Relaxed structures from a DFT study of an O vacancy near the interface of amorphous Hf0.5Zr0.5O2 on amorphous SiO2

They can include metastable forms and reference structures, such as a clean host or a free molecule. Learned potentials proposed many of the starting structures, and made any amorphous part.

A reaction's end (H2Hf20O149Si35Zr20, charge +2), relaxed in r2SCAN:
226
Lattice="11 0 0 0 11 0 0 0 24.4819" pbc="T T T"
O 7.072 3.742 0.088
Hf 8.025 7.38 0.111
Si 8.01 2.411 0.201
Zr 3.282 10.772 0.254
O 0.774 8.696 0.457
O 1.212 3.311 0.558
Hf 4.323 7.602 0.927
O 7.04 1.297 0.951
O 9.326 2.832 1.093
Zr 10.639 4.683 1.158
O 6.24 8.001 1.219
Hf 10.793 10.307 1.236
O 1.572 0.286 1.303
O 9.062 8.769 1.354
O 8.704 5.91 1.497
Zr 7.287 10.127 1.469
O 3.985 0.882 1.896
O 3.358 9.247 1.948
O 9.101 0.191 1.991
Zr 2.256 2.158 2.079
O 0.65 5.961 2.321
O 4.237 3.36 2.498
O 3.441 6.707 2.513
Hf 5.702 1.956 2.716
O 0.239 9.138 2.944
O 5.855 10.816 2.944
O 0.26 1.679 3.023
O 7.409 3.034 2.992
Hf 9.293 1.948 3.102
O 9.827 4.191 3.239
Hf 7.889 5.01 3.171
Hf 1.696 7.695 3.271
O 7.562 9.145 3.281
O 1.746 3.647 3.446
Zr 9.369 8.286 3.37
Zr 3.721 10.485 3.547
O 5.957 5.489 3.635
Zr 3.937 5.028 3.668
O 2.591 1.074 3.976
O 8.354 6.668 4.329
O 8.216 0.644 4.366
Zr 0.385 5.07 4.372
O 10.957 7.184 4.471
O 2.73 8.804 4.595
O 5.398 1.713 4.671
O 2.205 6.045 4.68
Zr 6.723 10.128 4.854
Hf 1.144 2.065 4.993
O 10.009 2.398 5.22
O 9.261 9.134 5.298
O 4.717 10.19 5.26
O 3.897 3.911 5.402
O 7.629 4.428 5.448
O 6.189 8.199 5.491
O 0.308 0.232 5.627
O 4.494 6.324 5.637
Zr 6.541 6.234 5.657
O 1.267 3.92 5.89
Zr 9.23 0.417 6.09
O 10.182 5.366 6.083
Hf 4.176 8.389 6.19
Zr 9.823 7.387 6.253
Hf 4.478 2.208 6.362
Zr 9.061 3.686 6.593
Hf 2.77 5.191 6.633
O 2.451 1.645 6.654
O 7.328 10.693 6.729
O 8.065 6.776 7.126
Zr 0.916 10.142 7.144
O 8.418 1.875 7.239
O 0.468 8.087 7.243
O 2.837 9.696 7.406
O 3.207 7.027 7.542
O 4.894 0.575 7.584
O 5.922 2.909 7.658
O 9.887 10.335 7.772
O 3.429 3.73 8.021
O 5.127 8.746 7.971
O 1.233 5.562 8.1
O 0.045 3.043 8.169
O 5.795 5.766 8.22
Zr 6.79 1.002 8.261
Zr 1.871 2.26 8.548
O 8.834 4.29 8.552
O 0.983 0.416 8.701
Hf 1.726 7.446 8.837
Hf 7.748 6.016 8.99
Hf 4.035 10.358 9.001
Hf 5.113 4.015 9.313
Zr 10.84 4.658 9.346
Hf 4.923 7.385 9.422
O 3.369 1.291 9.601
O 6.087 10.457 9.645
O 8.445 1.117 9.738
O 9.66 6.468 9.657
Zr 10.148 10.843 9.749
O 3.218 8.527 9.752
O 0.476 8.95 9.754
O 6.963 7.588 9.937
O 3.798 5.811 10.026
O 5.977 2.21 10.154
O 6.901 4.616 10.294
O 1.418 3.606 10.421
O 1.126 6.336 10.568
Hf 7.99 2.902 10.672
O 9.086 9.311 10.797
O 9.839 3.717 11.032
Zr 10.487 7.777 10.972
Zr 7.046 9.413 11.046
O 10.936 0.967 11.122
O 4.015 3.657 11.112
O 5.139 8.32 11.406
O 3.936 10.601 11.387
Hf 4.232 1.677 11.465
Hf 2.594 5.082 11.491
Hf 0.305 2.65 11.997
H 8.944 6.582 12.308
Si 4.174 9.291 12.294
O 7.186 10.93 12.284
O 2.417 1.913 12.434
O 7.87 2.442 12.554
O 0.227 7.718 12.766
O 5.416 1.767 13.084
O 1.05 4.38 13.109
O 3.551 5.844 13.111
O 7.291 8.181 13.142
O 2.898 8.659 13.08
Si 6.955 1.25 13.184
O 5.17 9.705 13.55
Si 8.379 7.052 13.602
Si 1.896 1.433 13.924
O 0.36 1.893 13.86
H 5.107 3.896 13.936
O 2.057 10.862 14.087
O 7.687 5.796 14.34
Si 6.16 8.68 14.278
O 9.683 4.166 14.372
Si 0.054 7.562 14.352
Si 4.302 6.089 14.476
Si 2.322 9.342 14.458
Si 0.29 4.554 14.572
O 5.399 7.27 14.56
O 9.448 7.742 14.587
O 7.39 0.932 14.707
O 5.064 4.495 14.711
O 0.477 6.125 14.903
O 2.844 2.177 14.993
O 0.965 8.689 15.03
Si 8.447 4.696 15.289
O 7.035 9.394 15.427
O 3.412 9.22 15.645
O 7.244 3.717 15.848
O 0.736 3.831 15.938
O 3.504 6.185 15.869
Si 7.657 10.868 15.876
Si 5.671 3.778 16.201
O 9.214 10.927 16.329
O 4.954 2.367 16.43
Si 3.375 1.937 16.5
O 9.15 5.365 16.559
O 3.052 0.441 16.957
O 0.319 1.412 16.98
Si 3.373 9.878 17.127
O 6.859 0.288 17.206
Si 0.905 2.919 17.258
O 5.124 4.797 17.308
Si 4.218 6.171 17.343
O 2.516 2.875 17.499
Si 10.002 0.648 17.565
O 5.303 7.335 17.568
O 4.791 9.839 17.807
Si 8.932 5.696 18.124
O 2.387 9.005 18.052
O 9.156 1.812 18.348
O 7.59 6.515 18.273
Si 6.182 10.367 18.331
O 3.094 6.414 18.466
O 0.171 3.466 18.597
O 10.177 6.567 18.625
Si 6.451 7.513 18.713
O 7.03 9.022 18.656
O 10.334 10.543 18.697
O 8.717 4.327 18.938
Si 9.703 3.087 19.206
Si 2.603 7.831 19.158
O 5.965 0.24 19.646
O 1.216 7.565 19.858
Si 10.668 7.225 20.011
O 5.922 7.104 20.186
Si 9.884 10.2 20.222
O 3.661 8.345 20.281
O 9.881 8.595 20.37
O 8.409 10.752 20.573
Si 7.011 0.514 20.831
O 9.697 2.836 20.815
O 7.217 2.1 20.914
O 10.453 6.152 21.209
Si 4.737 7.551 21.206
O 10.934 10.923 21.226
Si 8.369 2.852 21.759
O 3.955 6.283 21.83
O 7.83 4.328 22.113
O 6.313 0.011 22.188
O 5.399 8.525 22.336
Si 0.448 0.347 22.69
O 1.017 1.883 22.697
O 1.058 7.506 22.657
O 5.218 4.223 22.793
Si 10.673 6.601 22.755
O 2.61 4.127 22.892
Si 3.897 5.146 23
O 1.742 10.288 23.022
Si 6.11 9.744 23.135
O 8.542 2.057 23.178
Si 6.708 4.645 23.25
O 9.443 7.479 23.259
Si 1.975 2.825 23.625
O 6.787 6.19 23.62
Si 1.615 8.675 23.588
O 10.8 5.371 23.811
O 10.435 0.035 23.88
O 7.494 9.351 23.887
O 3.193 8.614 23.972
O 3.09 1.821 24.258
O 3.949 5.923 24.414
O 5.252 10.249 24.44

A reaction's end (H2Hf20O149Si35Zr20, charge +2), relaxed in r2SCAN:
226
Lattice="11 0 0 0 11 0 0 0 24.4819" pbc="T T T"
O 7.058 3.734 0.105
Hf 8.026 7.377 0.103
Si 8.006 2.408 0.21
Zr 3.28 10.759 0.249
O 0.774 8.682 0.452
O 1.214 3.304 0.554
Hf 4.328 7.59 0.921
O 7.037 1.285 0.951
O 9.322 2.83 1.104
Zr 10.639 4.674 1.148
O 6.243 8.004 1.229
Hf 10.789 10.294 1.227
O 1.569 0.273 1.305
O 9.057 8.76 1.351
O 8.709 5.893 1.476
Zr 7.277 10.111 1.463
O 3.979 0.867 1.895
O 3.349 9.229 1.946
O 9.101 0.181 1.987
Zr 2.253 2.147 2.071
O 0.643 5.955 2.319
O 4.233 3.342 2.489
O 3.437 6.692 2.504
Hf 5.697 1.939 2.707
O 0.237 9.126 2.939
O 5.845 10.798 2.936
O 0.258 1.672 3.021
O 7.404 3.016 2.99
Hf 9.288 1.932 3.1
Hf 7.885 4.994 3.139
O 9.821 4.183 3.239
Hf 1.692 7.683 3.258
O 7.566 9.145 3.284
O 1.747 3.641 3.437
Zr 9.367 8.278 3.368
Zr 3.709 10.472 3.54
O 5.951 5.475 3.608
Zr 3.926 5.011 3.653
O 2.587 1.066 3.976
O 8.343 6.653 4.302
O 8.209 0.629 4.367
Zr 0.378 5.06 4.364
O 10.952 7.173 4.473
O 2.72 8.787 4.592
O 5.399 1.688 4.664
O 2.2 6.028 4.673
Zr 6.707 10.125 4.848
Hf 1.134 2.049 4.986
O 9.998 2.379 5.213
O 9.265 9.115 5.301
O 4.7 10.18 5.257
O 3.892 3.889 5.39
O 7.613 4.414 5.431
O 6.175 8.194 5.476
O 0.297 0.216 5.624
Zr 6.535 6.227 5.613
O 4.491 6.306 5.62
O 1.258 3.904 5.882
Zr 9.218 0.399 6.09
O 10.173 5.35 6.077
Hf 4.166 8.373 6.18
Hf 4.464 2.18 6.348
Zr 9.818 7.37 6.253
O 2.435 1.618 6.648
Zr 9.04 3.669 6.569
Hf 2.766 5.162 6.617
O 7.317 10.674 6.727
O 8.044 6.763 7.1
Zr 0.909 10.12 7.136
O 8.403 1.86 7.234
O 0.459 8.062 7.262
O 2.829 9.681 7.396
O 3.186 7.004 7.518
O 4.882 0.553 7.579
O 5.907 2.889 7.636
O 9.878 10.303 7.77
O 3.416 3.7 8.007
O 5.108 8.719 7.974
O 1.233 5.516 8.112
O 0.025 3.003 8.156
O 5.768 5.747 8.216
Zr 6.77 0.989 8.256
Zr 1.862 2.232 8.543
O 8.827 4.289 8.524
O 0.966 0.38 8.706
Hf 1.722 7.39 8.831
Hf 7.713 5.991 8.957
Hf 4.019 10.336 8.997
Hf 5.094 3.984 9.299
Zr 10.821 4.607 9.329
Hf 4.903 7.357 9.42
O 3.355 1.269 9.586
O 9.651 6.471 9.611
O 8.435 1.095 9.728
O 3.189 8.496 9.745
O 6.064 10.443 9.654
Zr 10.116 10.834 9.742
O 0.457 8.892 9.778
O 6.951 7.557 9.931
O 3.748 5.796 10.004
O 5.964 2.19 10.124
O 6.885 4.596 10.27
O 1.391 3.558 10.408
O 1.087 6.312 10.598
Hf 7.947 2.878 10.676
O 9.082 9.256 10.778
Zr 10.445 7.731 10.918
O 9.81 3.688 11.011
Zr 7.032 9.386 11.041
O 10.918 0.917 11.134
O 4.008 3.635 11.093
O 5.114 8.3 11.389
O 3.871 10.568 11.352
Hf 4.186 1.659 11.475
Hf 2.599 5.041 11.508
Hf 0.273 2.621 11.984
H 9.025 6.584 12.315
Si 4.178 9.292 12.275
O 7.32 10.871 12.272
O 2.377 1.891 12.447
O 7.825 2.418 12.541
H 1.503 7.999 12.661
O 0.535 7.773 12.774
O 5.404 1.538 13.001
O 0.981 4.361 13.093
O 3.43 5.923 13.086
O 7.294 8.181 13.088
O 2.892 8.7 13.123
Si 6.968 1.177 13.16
O 5.188 9.715 13.499
Si 8.42 7.12 13.579
Si 1.851 1.441 13.948
O 0.311 1.883 13.853
O 1.999 10.862 14.134
Si 6.144 8.651 14.243
O 9.613 4.142 14.364
O 7.774 5.932 14.41
Si 4.289 6.027 14.447
Si 0.139 7.584 14.4
O 9.565 7.941 14.37
O 5.348 7.282 14.461
Si 0.215 4.509 14.553
Si 2.406 9.396 14.56
O 7.401 0.902 14.686
O 5.042 4.603 14.671
O 0.369 6.102 14.867
O 2.774 2.189 15.013
O 1.091 8.633 15.115
Si 8.411 4.714 15.313
O 7.041 9.354 15.384
O 3.518 9.331 15.707
O 7.186 3.793 15.835
O 3.435 6.309 15.811
O 0.678 3.823 15.924
Si 7.617 10.842 15.864
Si 5.567 3.914 16.055
O 4.921 2.464 16.382
O 9.157 10.909 16.377
Si 3.374 2.011 16.506
O 9.17 5.337 16.581
O 3.089 0.512 17.004
O 0.274 1.413 16.991
O 6.737 0.257 17.138
Si 3.377 9.955 17.215
Si 0.864 2.924 17.255
O 5.042 4.855 17.281
Si 4.167 6.232 17.273
O 2.468 2.916 17.5
O 5.265 7.402 17.502
Si 9.961 0.651 17.589
O 2.324 9.068 18.049
O 4.716 9.859 18.031
Si 8.881 5.692 18.129
O 7.53 6.508 18.217
O 9.115 1.811 18.377
O 3.061 6.486 18.422
Si 6.171 10.382 18.354
O 0.12 3.483 18.583
O 10.104 6.592 18.636
O 7.034 9.034 18.623
Si 6.408 7.534 18.651
O 10.308 10.543 18.715
O 8.672 4.34 18.972
Si 2.557 7.872 19.139
Si 9.666 3.1 19.214
O 6.041 0.3 19.644
O 1.166 7.588 19.828
Si 10.628 7.234 20.012
O 5.87 7.142 20.13
Si 9.884 10.203 20.246
O 3.589 8.36 20.302
O 9.849 8.6 20.405
O 8.434 10.781 20.645
O 9.701 2.852 20.827
Si 7.035 0.547 20.866
O 7.219 2.134 20.964
O 10.446 6.147 21.205
Si 4.703 7.565 21.176
O 10.97 10.912 21.222
Si 8.388 2.876 21.785
O 3.959 6.281 21.819
O 6.3 0.021 22.197
O 7.857 4.353 22.156
O 5.388 8.529 22.311
O 1.062 7.498 22.649
Si 0.462 0.341 22.688
O 1.026 1.877 22.697
Si 10.678 6.59 22.748
O 5.224 4.22 22.789
O 2.617 4.12 22.887
Si 3.902 5.145 22.986
O 1.753 10.281 23.032
Si 6.101 9.738 23.122
O 8.562 2.067 23.197
Si 6.705 4.646 23.267
O 9.448 7.464 23.262
Si 1.983 2.821 23.621
O 6.763 6.19 23.647
Si 1.618 8.663 23.584
O 10.813 5.36 23.804
O 10.441 0.026 23.873
O 7.485 9.34 23.875
O 3.195 8.6 23.972
O 3.09 1.814 24.264
O 3.948 5.916 24.406
O 5.248 10.231 24.439

A reaction's end (H2Hf20O149Si35Zr20, charge +2), relaxed in r2SCAN:
226
Lattice="11 0 0 0 11 0 0 0 24.4819" pbc="T T T"
O 7.057 3.692 0.103
Hf 8.037 7.352 0.089
Si 8.009 2.365 0.19
Zr 3.266 10.747 0.239
O 0.756 8.656 0.427
O 1.211 3.286 0.561
O 7.042 1.242 0.939
Hf 4.333 7.594 0.919
O 9.334 2.795 1.07
Zr 10.636 4.679 1.135
O 6.26 7.977 1.246
Hf 10.79 10.256 1.216
O 1.561 0.252 1.309
O 8.722 5.803 1.375
O 9.058 8.713 1.383
Zr 7.298 10.082 1.479
O 3.971 0.844 1.88
O 9.126 0.166 1.998
O 3.33 9.202 1.959
Zr 2.254 2.137 2.072
O 0.619 5.974 2.34
O 4.231 3.313 2.453
O 3.445 6.679 2.497
Hf 5.706 1.918 2.658
O 0.267 9.114 2.941
O 5.851 10.793 2.917
O 0.299 1.704 3.037
O 7.42 2.977 2.953
Hf 7.872 4.957 3.048
Hf 9.325 1.929 3.091
O 9.823 4.18 3.222
Hf 1.731 7.684 3.269
O 7.62 9.204 3.335
O 1.804 3.672 3.445
Zr 9.405 8.299 3.429
O 5.929 5.46 3.533
Zr 3.704 10.466 3.543
Zr 3.89 4.966 3.627
O 2.624 1.091 3.989
O 8.325 6.647 4.152
O 8.273 0.647 4.392
Zr 0.38 5.083 4.37
O 10.979 7.191 4.547
O 5.46 1.692 4.636
O 2.732 8.8 4.608
O 2.224 6.041 4.669
Zr 6.714 10.201 4.853
Hf 1.177 2.09 5.012
O 10.046 2.41 5.214
O 4.707 10.22 5.248
O 3.928 3.931 5.402
O 7.594 4.432 5.351
O 6.192 8.26 5.432
O 9.344 9.093 5.381
Zr 6.565 6.299 5.456
O 0.366 0.244 5.654
O 4.539 6.341 5.686
O 1.287 3.955 5.901
Zr 9.299 0.409 6.112
O 10.17 5.364 6.073
Hf 4.194 8.407 6.213
Hf 4.514 2.2 6.303
Zr 9.901 7.384 6.365
Zr 8.999 3.699 6.506
O 2.493 1.685 6.656
Hf 2.79 5.229 6.654
O 7.393 10.666 6.735
O 7.999 6.741 7.041
Zr 1.008 10.108 7.142
O 8.463 1.873 7.234
O 2.947 9.807 7.312
O 0.508 8.093 7.393
O 4.965 0.598 7.542
O 3.129 7.088 7.545
O 5.979 2.897 7.598
O 9.971 10.365 7.817
O 3.445 3.772 8.026
O 5.155 8.723 7.988
Zr 6.859 0.973 8.237
O 0.059 2.97 8.197
O 1.243 5.545 8.199
O 8.867 4.346 8.434
O 5.652 5.759 8.407
Zr 1.902 2.268 8.559
O 1.137 0.324 8.754
Hf 7.678 5.995 8.914
Hf 4.06 10.441 8.973
Hf 1.789 7.365 9.081
Hf 5.177 3.884 9.244
Zr 10.806 4.611 9.307
O 9.623 6.536 9.494
Hf 4.893 7.429 9.463
O 3.462 1.394 9.578
O 6.123 10.453 9.6
O 8.485 1.043 9.745
O 3.214 8.697 9.717
Zr 10.242 10.782 9.79
O 6.974 7.556 9.954
O 0.467 8.839 9.986
O 6.015 2.15 10.144
O 3.384 6.167 10.102
O 6.969 4.499 10.182
O 1.4 3.606 10.432
Hf 7.994 2.796 10.705
O 0.9 6.292 10.816
O 9.079 9.287 10.792
O 9.797 3.733 11.009
O 4.067 3.786 11.02
Zr 10.302 7.631 10.977
Zr 7.059 9.448 11.016
O 10.948 1.008 11.113
O 4.003 10.692 11.35
O 5.178 8.378 11.398
Hf 4.219 1.774 11.495
Hf 2.571 5.092 11.589
H 7.913 6.085 11.771
Hf 0.276 2.7 11.999
H 8.494 5.658 11.963
Si 4.2 9.37 12.246
O 7.239 10.89 12.319
O 2.409 2.036 12.426
O 7.876 2.4 12.588
O 2.865 8.719 12.896
O 5.411 1.659 13.041
O 3.488 5.908 13.148
O 9.917 7.283 13.095
Si 6.951 1.21 13.213
O 1.01 4.41 13.155
O 7.399 8.247 13.275
O 5.138 9.73 13.556
O 0.342 1.895 13.841
Si 1.893 1.498 13.908
Si 8.485 7.319 14.037
O 2.119 10.924 13.971
Si 6.116 8.7 14.305
Si 2.259 9.376 14.261
O 9.676 4.156 14.398
O 7.833 5.922 14.439
O 0.777 8.762 14.447
Si 4.334 6.02 14.51
O 5.367 7.304 14.534
Si 0.267 4.557 14.623
Si 10.801 7.542 14.588
O 7.349 0.934 14.746
O 5.111 4.604 14.715
O 2.794 2.239 14.993
O 0.459 6.161 14.954
Si 8.447 4.687 15.341
O 9.372 7.903 15.288
O 6.963 9.429 15.476
O 3.146 9.142 15.574
O 7.226 3.758 15.859
O 3.468 6.236 15.875
Si 7.638 10.884 15.919
O 0.736 3.851 15.983
Si 5.602 3.86 16.081
O 9.216 10.945 16.307
O 4.952 2.394 16.359
Si 3.394 1.959 16.47
O 9.221 5.27 16.618
O 3.048 0.436 16.851
O 0.311 1.412 16.987
Si 3.334 9.868 17.022
O 6.922 0.292 17.296
Si 0.916 2.907 17.288
O 5.053 4.752 17.337
Si 4.165 6.124 17.345
O 2.523 2.841 17.517
O 4.833 9.825 17.524
Si 9.978 0.669 17.558
O 5.248 7.291 17.621
Si 8.949 5.693 18.149
O 2.43 9.037 18.061
O 7.595 6.508 18.219
O 9.14 1.848 18.323
Si 6.127 10.32 18.296
O 3.027 6.402 18.465
O 0.183 3.443 18.636
O 10.185 6.603 18.612
Si 6.427 7.451 18.718
O 6.95 8.98 18.68
O 10.286 10.555 18.693
O 8.75 4.366 19.03
Si 2.612 7.838 19.148
Si 9.7 3.085 19.224
O 5.838 0.15 19.638
O 1.208 7.657 19.857
Si 10.672 7.255 20
O 5.953 7.024 20.211
Si 9.823 10.2 20.21
O 3.704 8.313 20.262
O 9.842 8.596 20.373
O 8.332 10.728 20.534
Si 6.917 0.463 20.796
O 9.65 2.763 20.821
O 7.14 2.049 20.897
O 10.473 6.153 21.179
Si 4.753 7.496 21.199
O 10.865 10.923 21.228
Si 8.308 2.785 21.739
O 3.942 6.245 21.821
O 7.793 4.267 22.116
O 6.258 10.96 22.177
O 5.404 8.457 22.355
O 1.077 7.481 22.632
Si 0.416 0.331 22.679
O 0.993 1.864 22.695
Si 10.695 6.574 22.73
O 5.196 4.189 22.825
O 2.594 4.105 22.896
Si 3.88 5.124 23.003
O 1.714 10.269 23.003
Si 6.097 9.698 23.137
O 8.495 1.995 23.161
Si 6.692 4.602 23.265
O 9.46 7.442 23.25
Si 1.958 2.8 23.619
O 6.784 6.148 23.635
Si 1.609 8.655 23.565
O 10.843 5.344 23.784
O 10.418 0.016 23.883
O 7.493 9.325 23.884
O 3.182 8.609 23.969
O 3.073 1.788 24.243
O 3.935 5.92 24.408
O 5.237 10.184 24.451

A reaction's end (H2Hf20O149Si35Zr20, charge +2), relaxed in r2SCAN:
226
Lattice="11 0 0 0 11 0 0 0 24.4819" pbc="T T T"
O 7.075 3.716 0.104
Hf 8.06 7.365 0.085
Si 8.032 2.393 0.195
Zr 3.292 10.742 0.237
O 0.798 8.665 0.419
O 1.244 3.287 0.538
O 7.067 1.264 0.939
Hf 4.368 7.583 0.915
O 9.353 2.812 1.082
Zr 10.667 4.667 1.11
O 6.287 7.988 1.248
Hf 10.814 10.275 1.182
O 1.584 0.268 1.293
O 8.743 5.837 1.396
O 9.086 8.743 1.35
Zr 7.308 10.089 1.46
O 3.995 0.846 1.879
O 3.344 9.199 1.946
O 9.151 0.174 1.984
Zr 2.288 2.145 2.057
O 0.672 5.955 2.284
O 4.271 3.318 2.453
O 3.481 6.676 2.494
Hf 5.733 1.921 2.662
O 0.293 9.143 2.909
O 5.864 10.788 2.905
O 0.313 1.717 3.026
O 7.438 3.002 2.963
Hf 9.333 1.931 3.084
Hf 7.909 4.98 3.061
O 9.847 4.183 3.208
Hf 1.747 7.693 3.225
O 7.624 9.191 3.302
O 1.846 3.675 3.415
Zr 9.433 8.325 3.377
O 5.964 5.479 3.543
Zr 3.715 10.462 3.533
Zr 3.918 4.967 3.632
O 2.633 1.084 3.976
O 8.364 6.67 4.201
Zr 0.423 5.081 4.313
O 8.262 0.646 4.375
O 0.004 7.191 4.45
O 5.473 1.671 4.636
O 2.733 8.79 4.582
O 2.254 6.03 4.657
Zr 6.718 10.185 4.825
Hf 1.172 2.06 4.992
O 10.034 2.384 5.201
O 4.707 10.205 5.24
O 9.356 9.117 5.317
O 3.935 3.898 5.4
O 7.596 4.441 5.392
O 6.188 8.256 5.424
Zr 6.572 6.304 5.461
O 0.351 0.234 5.654
O 4.561 6.31 5.698
O 1.275 3.921 5.868
O 10.166 5.352 5.943
Zr 9.278 0.435 6.107
Zr 9.839 7.347 6.241
Hf 4.175 8.384 6.2
Hf 4.503 2.155 6.296
Zr 9.032 3.699 6.495
O 2.489 1.655 6.636
Hf 2.775 5.173 6.639
O 7.377 10.667 6.715
O 8 6.795 7.097
Zr 0.948 10.034 7.112
O 8.433 1.898 7.256
O 0.419 8.007 7.324
O 2.895 9.758 7.29
O 3.076 7.04 7.493
O 4.923 0.543 7.552
O 5.939 2.832 7.627
O 9.923 10.336 7.775
O 3.419 3.727 8.036
O 5.097 8.669 7.987
O 1.173 5.483 8.13
Zr 6.821 0.906 8.241
O 0.033 2.904 8.188
O 9.013 4.598 8.321
Zr 1.88 2.181 8.537
O 5.605 5.693 8.483
O 1.1 0.26 8.719
Hf 7.577 5.977 8.941
Hf 1.727 7.306 9.007
Hf 4.01 10.386 8.979
Hf 5.136 3.795 9.274
Zr 10.829 4.524 9.322
Hf 4.814 7.403 9.496
O 3.42 1.339 9.592
O 6.054 10.388 9.631
O 8.431 0.944 9.732
O 3.134 8.645 9.691
O 0.39 8.77 9.836
Zr 10.179 10.691 9.758
O 6.885 7.553 9.931
O 7.03 4.354 10.118
O 3.318 6.108 10.078
O 5.946 2.069 10.189
O 1.381 3.494 10.426
O 9.229 6.146 10.357
O 0.821 6.193 10.648
Hf 7.905 2.626 10.791
O 9.031 9.199 10.793
O 9.729 3.568 10.971
H 9.091 5.399 10.974
O 10.895 0.881 11.106
O 4.011 3.724 11.05
Zr 7.012 9.394 11.079
Zr 10.437 7.704 11.187
O 5.075 8.33 11.416
O 3.886 10.623 11.387
Hf 4.127 1.695 11.537
Hf 2.505 5.038 11.565
Hf 0.239 2.575 11.987
O 7.259 10.966 12.234
Si 4.156 9.336 12.322
O 2.323 1.9 12.477
O 7.753 2.446 12.698
H 9.091 6.642 12.666
O 0.232 8.016 12.897
O 5.324 1.581 13.071
O 0.895 4.353 13.059
O 3.391 5.863 13.124
O 2.92 8.705 13.15
Si 6.878 1.179 13.242
O 7.316 8.233 13.221
O 5.223 9.765 13.503
O 0.243 1.853 13.848
Si 8.41 7.2 13.859
Si 1.78 1.403 13.975
O 1.909 10.828 14.12
O 9.543 4.194 14.345
Si 6.091 8.675 14.308
Si 0.148 4.564 14.528
Si 4.253 6.024 14.475
O 5.276 7.307 14.452
Si 0.064 7.673 14.475
Si 2.365 9.363 14.545
O 7.688 5.985 14.6
O 7.295 0.838 14.746
O 5.034 4.614 14.703
O 0.341 6.143 14.799
O 9.486 7.966 14.783
O 2.716 2.145 15.027
O 1.11 8.611 15.226
Si 8.367 4.703 15.366
O 6.937 9.344 15.514
O 3.511 9.391 15.681
O 3.411 6.294 15.847
O 0.638 3.845 15.875
O 7.157 3.751 15.871
Si 7.574 10.82 15.944
Si 5.539 3.9 16.081
O 4.873 2.451 16.384
O 9.137 10.917 16.372
Si 3.325 2.006 16.521
O 9.192 5.225 16.64
O 0.237 1.447 16.966
O 3.039 0.526 17.068
Si 0.822 2.964 17.218
Si 3.363 9.964 17.199
O 6.779 0.286 17.255
O 5.022 4.832 17.317
Si 4.147 6.209 17.303
O 2.424 2.955 17.478
O 5.243 7.384 17.526
Si 9.938 0.675 17.577
O 2.339 9.052 18.042
O 4.719 9.867 17.988
Si 8.883 5.683 18.153
O 7.536 6.514 18.174
O 9.095 1.837 18.369
Si 6.149 10.371 18.409
O 3.046 6.463 18.456
O 0.087 3.522 18.554
O 10.105 6.605 18.626
Si 6.404 7.512 18.654
O 7.008 9.019 18.668
O 10.292 10.57 18.704
O 8.658 4.368 19.054
Si 2.563 7.871 19.142
Si 9.654 3.115 19.215
O 5.979 0.244 19.728
O 1.165 7.625 19.835
Si 10.63 7.253 19.996
O 5.885 7.093 20.134
Si 9.876 10.214 20.231
O 3.612 8.353 20.296
O 9.836 8.61 20.39
O 8.428 10.791 20.647
O 9.715 2.828 20.823
Si 7.026 0.545 20.894
O 7.215 2.135 20.958
O 10.454 6.155 21.182
Si 4.724 7.554 21.169
O 10.982 10.906 21.2
Si 8.399 2.865 21.773
O 3.973 6.284 21.83
O 7.883 4.344 22.161
O 6.331 0.046 22.259
O 5.42 8.534 22.289
O 1.1 7.476 22.625
Si 0.487 0.333 22.658
O 1.058 1.865 22.675
Si 10.712 6.577 22.722
O 5.247 4.214 22.785
O 2.646 4.111 22.882
Si 3.926 5.14 22.986
O 1.776 10.267 23.008
Si 6.122 9.727 23.129
O 8.575 2.05 23.182
Si 6.727 4.636 23.267
O 9.492 7.454 23.26
Si 2.012 2.806 23.604
O 6.781 6.183 23.646
Si 1.65 8.645 23.556
O 10.463 0.023 23.842
O 10.855 5.337 23.765
O 7.51 9.322 23.873
O 3.223 8.588 23.96
O 3.119 1.794 24.244
O 3.977 5.907 24.41
O 5.264 10.183 24.459
